Calculations on the reaction Rh(hfac)(CO)2* → Rh(hfac)(CO)* + CO* on Rh(211) precovered with 4.5 Si per nm² (1.78 nm² cell, hfac: hexafluoroacetylacetonate) with rev-vdW-DF2 (remark: DFT didn't follow the whole path) yield a Rh-C distance in the transition state (breaking bond) of 2.24 Å, a magnitude of the transition state's imaginary frequency (rigid slab) of 204 cm-1, a net Bader charge on the adsorbate in the transition state of -2.69 e and a zero-point correction to the forward barrier of -0.04 eV.